Computed values

At the RPBE//rev-vdW-DF2 level, the reaction H2* → 2 H* on Si-terminated tetragonal WSi2(112) precovered with 14.5 Si per nm² (surface cell area 1.24 nm²) (remark: not checked against measurements; the surface itself rearranges; the layer rearranges into a lower form than its reference; an adsorbed state may be short-lived; the search may have missed a lower arrangement of the layer) shows an energy of reaction with all species adsorbed separately of -1.06 eV.

At the RPBE//r²SCAN+rVV10 level, the etch step *AsH2 + *AsH → *As + AsH3(g) (AsH3 forming from AsH2 and a neighbouring AsH; once the site has reacted with 3 HBr) on clean InAs(110) (1.57 nm² surface cell) (remark: not checked against measurements; the initial surface may have a lower form) shows a reaction energy with the separated products as the final state of -0.03 eV and a reaction energy excluding product desorption of 0.69 eV.

At the r²SCAN on r²SCAN+rVV10 geometries level, the reaction Si-CH3 + CH3OH → Si-OCH3 + CH4 of one molecule with one Si-CH3 bond in low-k organosilicate glass (SiCOH) with a 1:3 CH3:Si ratio (Si30C10O55H30 supercell) (arithmetic mean across 3 typical bonds) (remark: the same calculation in r2SCAN+rVV10 missed its lab check on reaction energies; the glass is a bond-switching model) shows an energy of reaction (referenced to the free gas and pristine glass, with the byproduct desorbed to the gas phase, negative when favorable) of -1.20 eV.

At the RPBE//rev-vdW-DF2 level, CH3CH2CH* → CH3CH2C* + H* on η2-CuAl(001) (Al/Cu-terminated, axis convention b < c < a) (remark: not checked against measurements) shows an energy of reaction with all species adsorbed separately of 0.62 eV.

At the rev-vdW-DF2 on r²SCAN+rVV10 geometries level, the reaction Si-O + H2 → Si-H + H-O of one molecule with one Si-O bond in amorphous-phase Hf2Si2O5N2 (at one 1.59 Å bond picked as typical, with the attacked Si bonded to 2 O and 2 N, and the leaving O to 1 Si and 1 Hf at an angle of 171° to the bond) (remark: the same calculation in r2SCAN+rVV10 missed its lab check on reaction energies; a learned potential made the glass; the search is unsure in glasses with a metal; the attacked bond doesn't fully break) shows an overall reaction energy from the free gas molecule and guest-free glass to the product (negative if downhill) of 1.29 eV.

At the rev-vdW-DF2 level, the reaction Rh(cod)(Cp)* → Rh(Cp)* + cod* on Rh(100) (cod: 1,5-cyclooctadiene) (remark: this method puts whole depositions too far uphill) shows an energy of reaction with all species adsorbed separately of -1.72 eV.

At the RPBE//rev-vdW-DF2 level, the splitting of surface-bound SiH3Cl into adsorbed SiH2Cl and one hydrogen adatom on the silicon-terminated (10-12) face of TaSi2 precovered with 6.5 iodine atoms per square nanometer (surface cell area 1.53 nm²) (remark: not checked against measurements; the surface itself rearranges; an adsorbed state may be short-lived; the search may have missed a lower arrangement of the layer) shows an energy of reaction with all species adsorbed separately of 1.79 eV.

At the r²SCAN+rVV10//rev-vdW-DF2 level, the reaction SiH2Cl2* → SiHCl2* + H* on Ni-terminated δ-Ni2Si(100) (axes b < a < c) precovered with 2.9 PF3 per nm² (surface cell area 1.05 nm²) (remark: not checked against measurements; the layer rearranges into a higher form than its reference, and a lower one may exist; it may split as it lands) shows an energy of reaction with all species adsorbed separately of -0.52 eV.

According to RPBE//rev-vdW-DF2, the dissociation of adsorbed Ti(CH3)Cl3 into adsorbed Ti(CH3)Cl2 and Cl on the N/Ti-terminated TiN(100) surface (remark: this method puts whole depositions too far uphill) has an energy of reaction with all species adsorbed separately of 0.60 eV.

At the rev-vdW-DF2 level, the elementary step SiH3CH3* → SiH2CH3* + H* on the Si termination of tetragonal MoSi2(112) at 16.9 nm⁻² F precoverage (surface cell area 1.24 nm²) (remark: not checked against measurements; the surface itself rearranges; the layer rearranges into a higher form than its reference, and a lower one may exist; an adsorbed state may be short-lived; the layer has a lower arrangement that the search missed; may include a further rebuilding of the surface) shows an energy of reaction with all species adsorbed separately of 0.58 eV.

According to optB88-vdW//rev-vdW-DF2, the reaction CH3CH(CH3)NCHCH3* → CH3CH(CH3)NCCH3* + H* on Co/Si-terminated CoSi2(110) (remark: not checked against measurements) has an energy of reaction with all species adsorbed separately of -0.01 eV.

At the optB88-vdW//rev-vdW-DF2 level, the reaction Al(CH3)(Cp)* → Al(CH3)* + (Cp)* on Al/Cu-terminated θ-CuAl2(101) (remark: this method puts whole depositions too far uphill) shows an energy of reaction with all species adsorbed separately of 0.02 eV.

According to RPBE//rev-vdW-DF2, the reaction cyclo[CH2CHCHCHCHCH]* → C6H6* + H* on Si/Ti-terminated Ti5Si3(0001) (remark: not checked against measurements; the program warned about an electronic state) has an energy of reaction with all species adsorbed separately of -1.25 eV.

At the RPBE//rev-vdW-DF2 level, CHOH* dissociation to CH* + OH* on NiAl(100)-Al (remark: not checked against measurements) shows an energy of reaction with all species adsorbed separately of -2.13 eV.

At the RPBE//r²SCAN+rVV10 level, the reaction O-GaEt2* + O3 → O-GaEt(OOOEt)* (oxidant's insertion; following O-H* + GaEt3 → O-GaEt2* + C2H6; the grafted Ga is bonded to one O and one OH of the surface) on hydroxyl-covered β-Ga2O3(010) surface bearing 5.8 terminal and 5.8 bridging OH groups nm⁻² (1.37 nm² surface cell) (remark: not checked against measurements) shows an E(product) − E(separated reactants) of -2.41 eV.

According to RPBE//rev-vdW-DF2, Si2H6* → 2 SiH3* on Cl-precovered Ru(0001) (5.9 Cl/nm²) (surface cell area 1.02 nm²) (remark: not checked against measurements; an adsorbate has partly split; it may split as it lands) has an energy of reaction with all species adsorbed separately of -0.91 eV.